Computed values

Task: estimate the r²SCAN+U result for SrThV2O8 (space group P21/c).
Answer: K0 100 GPa

Task: estimate the r²SCAN+rVV10 result for ReAlSi (space group I4mm).
Answer: K0 227 GPa

Task: estimate the r²SCAN+rVV10 result for MgSnSb2 (space group I-42d).
Answer: K0 42 GPa

Q: What does r²SCAN give for Al2SiB2 (space group Pnma)?
A: The K0 is 136 GPa.

Task: estimate the r²SCAN result for CoNiPt (space group Imm2).
Answer: K0 226 GPa

Q: What does r²SCAN+rVV10 give for tellurium pentoxide (space group C2/c)?
A: The K0 is 66 GPa.

Task: estimate the r²SCAN result for TiNiP (space group Pnma).
Answer: K0 205 GPa

Q: What does r²SCAN give for Ni4Ge5Te3 (space group P-1)?
A: The K0 is 98 GPa.

Task: estimate the r²SCAN result for CaZn2N2 (space group P-3m1).
Answer: K0 135 GPa

Task: estimate the r²SCAN+U result for lithium vanadium oxyfluoride (space group P-3m1).
Answer: K0 109 GPa

Q: What does r²SCAN give for TiGeO4 (space group Pmn21)?
A: The K0 is 239 GPa.

Task: estimate the r²SCAN+rVV10 result for Pb3BiTe2 (space group P-3m1).
Answer: K0 44 GPa

Q: What does r²SCAN give for Ac3SbO3 (space group Pnma)?
A: The K0 is 78 GPa.

Task: estimate the r²SCAN result for LiVS2 (space group P63/mmc).
Answer: K0 64 GPa

Q: What does r²SCAN+rVV10 give for Sb2Se2S (space group P63mc)?
A: The K0 is 36 GPa.

Q: What does r²SCAN give for Dy2O2Se (space group P-3m1)?
A: The K0 is 123 GPa.